Compound	Space group	Method	L*	Color coordinate a*	b* value	Metric chroma C*ab
orthorhombic Sn2Se2S	Cmc2_1	r²SCAN+rVV10	71	-2	-7	7
hexagonal YPdCu4	P-6m2	r2SCAN meta-GGA	80	2	4	4
tetragonal YHf4Ru5	P4/mmm	r2SCAN meta-GGA	76	2	7	8
tetragonal Sn5Sb4Se	I4/mmm	r²SCAN+rVV10	91	0.00	0.00	0.00